Calculated properties

* trigonal Al3Ni2 in P-3m1, no. 164, Ru diffusion via vacancies, replacing aluminum, with an aluminum-site vacancy as its partner: PBEsol on r²SCAN geometries Ru magnetic moment at the saddle point 0 μ_B